rev-vdW-DF2 predicts that the band of the rock of CH3 bonded to N (mixed with the antisymmetric N-C stretch of CH3 bonded to N; the 4th highest in wavenumber of 4 such; 4 modes per cell) at the reacting site after the step O-H* + SiMe2(NMe2)2 → O-SiMe(NMe2)2* + CH4 on α-cristobalite SiO₂(101) surface with 4.9 single silanol groups per nm² (1.6 nm² cell) (remark: such values missed their lab check in r2SCAN+rVV10; the product may have lower forms) has a harmonic freq. (intensity-weighted avg.) of 1072 cm^-1.